| formula | system | theory | remark | change in apparent activation energy relative to the clean surface, both measured from the gas phase [eV] |
|---|---|---|---|---|
| reaction MoCp(CO)2(NO)* → Mo(CO)2(NO)* + (Cp)* on Mo(110) precovered with 4.6 NH per nm² | 1.75 nm² cell | r²SCAN+rVV10//rev-vdW-DF2 | the same calculation in rev-vdW-DF2 missed its lab check on clean surfaces' barriers; the barrier may be far too high, as the path may not begin at the reactant's lowest pose; DFT didn't follow the whole path; the clean surface's value is doubtful | 0.69 |
| the reaction BH3* → BH2* + H* on Ru(10-15) precovered with 2.4 Me-amd per nm² | 1.69 nm² cell, Me-amd: N,N'-dimethylacetamidinate | r²SCAN+rVV10//rev-vdW-DF2 | the same calculation in rev-vdW-DF2 missed its lab check on clean surfaces' barriers; the clean surface's cell may differ in width | 0.35 |
| reaction Rh(EtCp)(cod)* → Rh(cod)* + (EtCp)* on Rh(211) precovered with 7.9 NH per nm² | 1.78 nm² cell, cod: 1,5-cyclooctadiene | optB88-vdW//rev-vdW-DF2 | the same calculation in rev-vdW-DF2 missed its lab check on clean surfaces' barriers; the clean surface was searched harder than the layer; only an estimate, as no saddle converged; it binds differently on the clean surface | 2.62 |
| reaction Ir(MeCp)(cod)* → Ir(cod)* + (MeCp)* on Ir(111) precovered with 5.0 O per nm² | 1.61 nm² cell, cod: 1,5-cyclooctadiene | r²SCAN+rVV10//rev-vdW-DF2 | the same calculation in rev-vdW-DF2 missed its lab check on clean surfaces' barriers; the barrier may be too high, as the path starts above the reactants' lowest state; the saddle is mainly another motion than the bond's breaking; the clean surface's value is doubtful | -0.13 |